the reaction Ru(chd)* + O* → Ru* + cyclo[CH(O)CH2CH2CHCHCH]* on Ru(10-11), chd: 1,3-cyclohexadiene | harmonic transition-state theory on rev-vdW-DF2 (remark: this method missed its lab check on barriers; the saddle is only one stage's, and another may be higher; DFT didn't follow the whole path) | log10 of the site-normalized forward rate constant in s⁻¹ at unit coverages, 200 °C -8.5 | log10 of the site-normalized forward rate constant in s⁻¹ at unit coverages, 300 °C -4.9 | log10 of the site-normalized forward rate constant in s⁻¹ at unit coverages, 400 °C -2.4 | log10(k_rev/s⁻¹) at 300 °C, per site at unit coverages 3.1
scission of surface-bound Mo(CO)2(NO) into surface-bound Mo(CO)(NO) and CO on Mo(321) | harmonic transition-state theory on optB88-vdW//rev-vdW-DF2 (remark: the same calculation in rev-vdW-DF2 missed its lab check on barriers; the saddle has no imaginary mode on a rigid slab) | log10(k1/s⁻¹), forward step, T = 200 °C 7.2 | log10(k1/s⁻¹), forward step, T = 300 °C 8.2 | log10(k1/s⁻¹), forward step, T = 400 °C 9.0 | log10(k_rev/s⁻¹) at 300 °C, per site at unit coverages 6.6